We ran LDA on elemental iron (No. 225) (+1% uniaxial strain parallel to [111]) (remark: doubtful) and found that its net spin moment is 0.28 μB/atom. In the lab, unstrained Fe (Im-3m) shows a saturation moment per atom of 2.22 μB (bulk). We ran LDA on GaAlCo6Si4 (No. 191) (remark: doubtful) and found that its net spin moment is 0.00 μB/atom.